First-principles data

The (10-10) surface of CaScSe2 (R-3m) (5.7 Å film) was studied in r²SCAN+SOC (remark: doubtful: it includes the strain energy of another functional's geometry), where its surface energy per unit area equals 1.09 J m⁻².

The (010) surface of Mo3GeSi5 (Imm2) (19.3 Å film) was studied in DFT (LDA) (remark: doubtful: it includes the strain energy of another functional's geometry), where its surface energy per unit area equals 3.12 J m⁻².

Within MACE-MPA-0 (machine-learned potential), ZrRuNiIn(110) (F-43m) (slab thickness = 9.0 Å) is found to have a surface energy per unit area of 1.36 J m⁻².

Within DFT-PBEsol, the (110) surface of HoCu2In (Fm-3m) (4.6 Å film) is found to have a surface energy per unit area of 1.10 J m⁻².

The (010) surface of Cs2Pb2STe2 (C2/m) (13.1 Å film) was studied in hybrid DFT (HSE06), where its surface energy per unit area equals 0.15 J m⁻².

The (11-20) surface of Cu2FeAlO4 (P-3m1) (4.2 Å film) was studied in PET-OMat-S (machine-learned potential), where its surface energy per unit area equals 1.20 J m⁻².

Within DFT-PBEsol, Hf5Ru4In(110) (P4/mmm) (slab thickness = 9.0 Å) is found to have a surface energy per unit area of 2.16 J m⁻².

Y3CoTe(110) (P2_1/m) (slab thickness = 10.4 Å) was studied in DFT (r2SCAN), where its surface energy per unit area equals 1.15 J m⁻².

Ba2NH(11-20) (P-3m1) (slab thickness = 3.9 Å) was studied in hybrid DFT (HSE06), where its surface energy per unit area equals 0.29 J m⁻².

Within hybrid DFT (HSE06), ZrAg4(110) (I4/m) (slab thickness = 18.5 Å) (remark: doubtful: it includes the strain energy of another functional's geometry) is found to have a surface energy per unit area of 1.17 J m⁻².

Within hybrid DFT (HSE06), ordered Ga0.2Al0.8P0.2As0.8(010) (Cm) (slab thickness = 8.0 Å) is found to have a surface energy per unit area of 0.81 J m⁻².

The (010) surface of HfTaNiSi2 (C2/m) (3.8 Å film) was studied in hybrid DFT (HSE06) (remark: doubtful: it includes the strain energy of another functional's geometry), where its surface energy per unit area equals 2.50 J m⁻².

The (001) surface of CoGeTe (Pbca) (5.5 Å film) was studied in hybrid DFT (HSE06), where its surface energy per unit area equals 0.82 J m⁻².

CaScPt2Al(100) (I-4m2) (slab thickness = 12.5 Å) was studied in rev-vdW-DF2 (remark: doubtful: it includes the strain energy of another functional's geometry), where its surface energy per unit area equals 1.31 J m⁻².

Within MACE-MPA-0 (machine-learned potential), La2NTe(100) (P4/nmm) (slab thickness = 9.4 Å) is found to have a surface energy per unit area of 0.42 J m⁻².

Sc2HfB6(10-10) (P6/mmm) (slab thickness = 14.1 Å) was studied in MACE-MPA-0 (machine-learned potential), where its surface energy per unit area equals 2.69 J m⁻².

Ca2Pt2Cd(010) (Immm) (slab thickness = 11.6 Å) was studied in PET-OMat-S (machine-learned potential), where its surface energy per unit area equals 0.94 J m⁻².

Within hybrid DFT (HSE06), the (110) surface of MgTiCuIn (P4mm) (8.5 Å film) (remark: doubtful: it includes the strain energy of another functional's geometry) is found to have a surface energy per unit area of 1.18 J m⁻².

half-Heusler DyPtSb(110) (slab thickness = 4.6 Å) was studied in WC (remark: doubtful: it includes the strain energy of another functional's geometry), where its surface energy per unit area equals 0.59 J m⁻².

The (11-20) surface of InB2P2As (P3m1) (5.2 Å film) was studied in PET-OMAD-S (machine-learned potential), where its surface energy per unit area equals 0.69 J m⁻².

Within r²SCAN+SOC, Ta2Mo2C3(001) (C2/m) (slab thickness = 10.4 Å) is found to have a surface energy per unit area of 2.32 J m⁻².

Within hybrid DFT (HSE06), the (100) surface of Ca3Ag2Zn (Cmmm) (5.1 Å film) (remark: doubtful: it includes the strain energy of another functional's geometry) is found to have a surface energy per unit area of 0.56 J m⁻².

Within DFT (LDA), MnFe2Ge(110) (Fm-3m) (slab thickness = 4.0 Å) (remark: doubtful: it includes the strain energy of another functional's geometry) is found to have a surface energy per unit area of 2.44 J m⁻².

SrCuGa2Al(100) (I-4m2) (slab thickness = 8.4 Å) was studied in MS-B86bl (remark: doubtful: it includes the strain energy of another functional's geometry), where its surface energy per unit area equals 0.96 J m⁻².

Mn2IrAl(110) (F-43m) (slab thickness = 6.2 Å) was studied in DFT-PBEsol, where its surface energy per unit area equals 2.84 J m⁻².

Within DFT (r2SCAN), CaZn2P2(10-11) (P-3m1) (slab thickness = 12.3 Å) is found to have a surface energy per unit area of 1.06 J m⁻².

Within DFT-PBEsol, Ba2GaSnAs(010) (P2_1/m) (slab thickness = 4.6 Å) is found to have a surface energy per unit area of 0.60 J m⁻².

Within SG4, the (100) surface of LaRuIrB2 (I-4m2) (7.8 Å film) is found to have a surface energy per unit area of 2.43 J m⁻².

Ag9Cu(110) (P4/m) (slab thickness = 9.0 Å) was studied in PET-MAD-S 1.6 (machine-learned potential), where its surface energy per unit area equals 1.18 J m⁻².

Within hybrid DFT (HSE06), Mg4AlSn(101) (P4/mmm) (slab thickness = 3.9 Å) (remark: doubtful: it includes the strain energy of another functional's geometry) is found to have a surface energy per unit area of 0.57 J m⁻².

Within DFT (r2SCAN), ordered InGaS1.5Se1.5(100) (C2) (slab thickness = 9.5 Å) (remark: doubtful: it includes the strain energy of another functional's geometry) is found to have a surface energy per unit area of 0.32 J m⁻².

YZnGa3(100) (I4mm) (slab thickness = 8.3 Å) was studied in PET-OMAD-S (machine-learned potential), where its surface energy per unit area equals 0.77 J m⁻².